- MgZn2S3 (Cmc21): r2SCAN+rVV10 lattice thermal conductivity along a at 300 K by the Boltzmann equation in r2SCAN 14.56 W/(m K), lattice thermal conductivity along b at 300 K by the Boltzmann equation in r2SCAN 15.52 W/(m K), lattice thermal conductivity along c at 300 K by the Boltzmann equation in r2SCAN 17.01 W/(m K), free path beyond which half of the heat is carried at 300 K by the Boltzmann equation in r2SCAN 261.8 nm, mean lattice thermal conductivity with one isotope of each element at 300 K by the Boltzmann equation in r2SCAN 16.20 W/(m K), share of the heat-carrying phonons' scattering that is by four-phonon collisions at 300 K by the Boltzmann equation in r2SCAN 11.0 %
- Th2S3-type O3Ti2(013): DFT (r2SCAN) work function 3.22 eV [observed: O3Ti2 (R-3c): work function 3.9 eV (single crystal, (10-12) face, UHV cleaved)]
- As4Si3 (No. 215): r2SCAN+rVV10 lattice thermal conductivity along a at 300 K by the Boltzmann equation in r2SCAN 20.46 W/(m K), lattice thermal conductivity along b at 300 K by the Boltzmann equation in r2SCAN 20.46 W/(m K), lattice thermal conductivity along c at 300 K by the Boltzmann equation in r2SCAN 20.46 W/(m K), free path beyond which half of the heat is carried at 300 K by the Boltzmann equation in r2SCAN 88.6 nm, mean lattice thermal conductivity with one isotope of each element at 300 K by the Boltzmann equation in r2SCAN 20.74 W/(m K), share of the heat-carrying phonons' scattering that is by four-phonon collisions at 300 K by the Boltzmann equation in r2SCAN 5.2 %
- O2Zr5 (No. 15): DFT (r2SCAN) phonon-limited resistivity at 300 K along the best direction in r2SCAN 57.37 μΩ cm
- AlF4Tl (No. 15): Boltzmann equation in r2SCAN share of the lattice thermal conductivity that is tunnelling between modes at 300 K by the Boltzmann equation in r2SCAN 18.57 %, ratio of the lattice thermal conductivity in r2SCAN at 300 K in the best direction to that in the worst 6.1, lattice thermal conductivity in r2SCAN at 300 K in the worst direction 0.57 W/(m K), mean width of the phonons, as a share of their frequency, in r2SCAN at 300 K 7.3 %, mean lattice thermal conductivity at 300 K by the Boltzmann equation in r2SCAN 2.44 W/(m K)
- BeHgP4Si2 (No. 82): r2SCANh (remark: without LO-TO splitting) highest zone-center phonon frequency 531 cm⁻¹
- C3Ti2Zr2 (No. 12): DFT (r2SCAN) phonon-limited resistivity at 300 K along the best direction in r2SCAN, with any correction for spin-orbit coupling 15.57 μΩ cm
- In2Mg3Se6 (No. 164): hybrid DFT (HSE06) calculated least direct gap 1.54 eV
- gamma-N4Sn3: DFT (r2SCAN) shear modulus 107 GPa, Young's modulus 270 GPa [observed: shear modulus 64 GPa (γ, spinel, nanoindentation)]
- GeLi2PbS4 (No. 121): r2SCAN+rVV10 formation energy -0.96 eV per atom
- SSe2Tl2(021) (No. 36): r2SCAN+rVV10 surface energy 0.30 J/m²
- N2V3 (No. 167): DFT (r2SCAN) formation energy -1.16 eV per atom
- GeHoSi(151) (No. 63): DFT (r2SCAN) work function 3.52 eV
- B33 ZrNi (Cmcm): DFT (r2SCAN) net magnetic moment 0.00 μB per atom
- O4PbZr (No. 13): PBE0 calculated least direct gap 4.38 eV, calculated band gap with spin-orbit coupling 4.23 eV, density 7.73 g/cm³, energy above competing phases 34 meV/atom
- BiNbTi2(212) (No. 131): DFT (LDA) work function 3.98 eV
- ordered Cd0.75Zn0.25S (No. 215), carriers: holes: a thermal average over PBEsol's bands (fitted to HSE06's, with spin-orbit coupling) holes' conductivity mass on HSE06's bands 1.077 mₑ
- beta-AgO3V (No. 8): an optimally tuned hybrid (PBE-based) tuned share of exact exchange at short range 37.9 %, spread of the Wannier function that it's tuned on 0.86 Å²
- BaGaF5 (P212121): r2SCAN+rVV10 formation energy -3.58 eV per atom
- Co2Sn2Th (No. 129): DFT (r2SCAN) formation energy -0.26 eV per atom
- Mn5O12V4 (No. 15): r2SCAN+U shear modulus 52 GPa, Young's modulus 141 GPa
- N4NbTi4 (No. 12): DFT (r2SCAN) density 5.79 g/cm³, energy above competing phases 110 meV/atom, cohesive energy 6.56 eV/atom, states at Fermi level 0.48 per eV per atom
- ordered ZnTe0.875S0.125 (No. 216): an independent-particle absorption spectrum (r2SCAN, shifted to HSE06's gap) calculated height of the onset of absorption above the band gap 0.10 eV
- BBa3O3Sb(10-13) (No. 194): r2SCAN+rVV10 (remark: may be polar) surface energy 0.83 J/m²